| Compound | Symmetry | Functional | Formation energy per atom [eV per atom] |
|---|---|---|---|
| Ba4InI3 | Pm-3m | r2SCAN+rVV10 | -1.35 |